Calculated properties

With Stillinger-Weber (force field), we obtain for Cd₆S₂Te₃Se in Cm a compression modulus of 49 GPa. With r²SCAN, we obtain for the niobium silicide NbSi in Cmcm a compression modulus of 197 GPa. With GGA-PBEsol, we obtain for Ag4Sn in I4/m a compression modulus of 105 GPa. With PET-OMat-S (machine-learned potential), we obtain for Co4Al3Ge in P4/mmm a compression modulus of 168 GPa. With PET-OMAD-S (machine-learned potential), we obtain for intermetallic TaNbPd₄ in Pmmm a compression modulus of 209 GPa. With PET-OMAD-S (machine-learned potential), we obtain for CuHg2AlS4 in I-4 a compression modulus of 71 GPa. Calculations on AuAg₃CsRbP₂ in Cm with PET-OMat-S (machine-learned potential) yield a compression modulus of 24 GPa. With PET-OMAD-S (machine-learned potential), we obtain for Mo₂Si₂C in P6₃/mmc a compression modulus of 179 GPa. With GGA-PBEsol, we obtain for Ca4Zn4SiGe3 in Imm2 a compression modulus of 56 GPa. With EAM (force field), we obtain for intermetallic Fe₂NiPd in Cmmm a compression modulus of 149 GPa. With PET-MAD-S 1.6 (machine-learned potential), we obtain for gallium orthovanadate (GaVO₄) in I4̄ a compression modulus of 10 GPa. With PET-MAD-S 1.6 (machine-learned potential), we obtain for In₅N₃P₂ in R3m a compression modulus of 97 GPa. Calculations on intermetallic CsKIn₂Pb₂ in P4mm with HSE yield a compression modulus of 13 GPa. Calculations on intermetallic CoNi₃ in R3̄m with EAM (force field) yield a compression modulus of 183 GPa. With PET-OMAD-S (machine-learned potential), we obtain for intermetallic VCuGa₂ in P4/mmm a compression modulus of 136 GPa. With HSE06+D3(BJ), we obtain for digallium pentatelluride (Ga₂Te₅) in C2/m a compression modulus of 29 GPa.